Compound; Space group; Case; Functional; Largest lasting moment of a d shell in the paramagnet [μB]; Largest instantaneous moment of a d shell [μB]
tetragonal Fe5 Mn1 Ni3 Pd1; P4mm; -; PBEsol+DMFT; 3.160; 3.441
trigonal Fe2 Ga3(0001); P-3m1; 9.8 Å slab; PBEsol+DMFT; 1.856; 2.336
monoclinic Co1 H6 K2 O8 P2; C2/m; -; PBEsol+DMFT; 2.889; 2.908
monoclinic Hf1 O10 Sc4 Ti1; Cm; -; PBEsol+DMFT; 0.002; 1.163